Calculated properties

RuAl (space group Pm-3m), Ta_Ru at the unstable stacking fault (USF) of the [001](110) slip system / r²SCAN (remark: this method probably overstates the magnetism) / magnetic moment of Ta at the site nearest the fault plane 0.01 μ_B / local magnetic moment on Ta in the bulk-like region away from the fault 0.00 μ_B